Within r2SCAN, Nb at the coincidence interface of Rh(111) with β-Si3N4(0001) (substituting on the most compressed Rh site, one solute atom per 1.56 nm², matched at 25:3 surface cells, rotated by 30°, Si3N4 strained by 2% and 2%) (remark: not checked against measurements; an idealized interface, with no sites tried inside the Si3N4) is found to have an E_seg vs. substitutional solute in bulk Rh (E_seg < 0: segregation favored) of -0.11 eV.
Mn at the Rh(111)/N-terminated wurtzite AlN(000-1) coincidence interface (on the most open Rh position, 1 solute per 0.75 nm², 4:3 surface-cell ratio, 30° in-plane rotation, AlN under -0.1% and -0.1% strain) was studied in r2SCAN (remark: not checked against measurements; an idealized interface, with no sites tried inside the AlN), where its E_seg vs. substitutional solute in bulk Rh (E_seg < 0: segregation favored) equals -0.59 eV.
Within RPBE, interfacial P in the Rh(111)/bcc-Ta(110) coincidence-lattice supercell (one solute atom per 0.75 nm², with Ta strained -0.4% and -2.4% to fit a 6:5 surface-cell match at 19.5° rotation) (remark: not checked against measurements; an idealized interface, with no sites tried inside the Ta) is found to have a minimum segregation energy over all sites, relative to a substitutional site in bulk Rh (negative if bound) of -0.84 eV.
Within PBEsol, In segregant at the Al-terminated Rh(111)/α-Al2O3(0001) coincidence interface (0.75 nm² of interface per solute atom, surface cell ratio 3:1, relative rotation 30°, residual Al2O3 strain -2.2% / -2.2%) (remark: not checked against measurements; an idealized interface, with no sites tried inside the Al2O3; the cell's two interfaces act on each other across the thin layer; a lower structure may exist; a lower, rearranged form isn't counted) is found to have a minimum segregation energy over all sites, relative to a substitutional site in bulk Rh (negative if bound) of -0.23 eV.
Within r2SCAN, Ge segregated at the Σ5 (210)[001] symmetric tilt grain boundary in fcc Rh (on the Rh site under the strongest compression, 1 solute/0.81 nm²) (remark: this method missed its lab check) is found to have an E_seg vs. substitutional solute in bulk Rh (E_seg < 0: segregation favored) of -0.12 eV.
Mg at the Rh/TiN coincidence phase boundary with (111) planes facing each other and N-terminated TiN (solute on the most compressed Rh site, one per 1.00 nm², 16:13 cell match, 13.9° rotation, TiN strain -0.4% and -0.4%) was studied in r2SCAN (remark: not checked against measurements; an idealized interface, with no sites tried inside the TiN), where its E_seg vs. substitutional solute in bulk Rh (E_seg < 0: segregation favored) equals -0.94 eV.